First-principles data

## Zn2Hg2S3Se (space group No. 8)
HSE results
mean nearest-neighbour (NN) distance of mercury for a coordination number of 4: 2.563 Å

## layered perovskite distrontium ruthenate (space group No. 139), Fe_Ru, 1 in every 5 substituted
HSE results
total magnetic moment per cell: 0.007 μB
maximum local spin moment: 4.105 μB

## Al3Ag5Sr2 (space group No. 21)
GGA-PBEsol results
length of lattice vector a: 6.145 Å
cell length b: 6.163 Å
length of lattice vector c: 11.50 Å

## Zr5Pb3P (space group P63/mcm), neutral Pb vacancy, 36-atom cell
EV93 results
N(E) within ~0.4 eV of EF: 0.645 states/eV per atom

## ZrSn2F8 (space group No. 12)
LDA results
hole effective mass (harmonic mean over directions): 1.006 m_e

## Ru6WTi5 (space group No. 71), (0 0 1) surface, 6.5-Å-thick slab
GAM results
remark: doubtful: it includes the strain energy of another functional's geometry
surface energy σ: 2.79 J/m2

## Co2PtNi2Al5, (101) film, about 8 Å thick (on the ordered crystal's own axes)
GGA-PBEsol results
length of lattice vector a: 2.814 Å
cell length b: 15.48 Å
average distance from each atom to its closest neighbor: 2.434 Å
geometric thickness (center to center of the outermost atoms): 8.026 Å

## Zr2Br3ClI4 (space group No. 1)
PET-OMat-S+D3(BJ) (machine-learned potential) results
compression modulus: 10 GPa

## La3AuS6 (space group P-1)
HSE results
theoretical max. energy gap near EF: 1.685 eV
theoretical gap between the highest occupied and lowest unoccupied levels: 1.685 eV

## RuFe2CrNb2 (space group No. 12)
vdW-DF-C09 results
total magnetic moment per atom: 0.17 μB/atom

## Zn2Cd2S3Se (space group No. 38), Hg_Zn, 1 in every 8 substituted
r²SCAN results
substitution energy: 1.43 eV

## RhInSr3O6 (space group No. 167), Ni_Rh, 1 in every 4 substituted
DD-PBE0 results
theoretical max. energy gap near EF: 2.850 eV
theoretical gap between the highest occupied and lowest unoccupied levels: 0.000 eV
total magnetic moment per cell: 1 μB
maximum local spin moment: 1.186 μB